DFT results

1. tetragonal Ag4La5Sn [#123]: AM05 average DOS within approximately ±0.2 eV of the Fermi level 1.133 states/eV per atom
2. NaHSe [P4mm]: M06-HF (remark: doubtful: differences from other cells or methods may come from unequal k-meshes, smearings or other settings) optical absorption threshold at 10 per micron 7.612 eV, reflectivity at 589 nm 4.618 %, refractive index at 589 nm 1.547, refractive index at 193 nm 1.730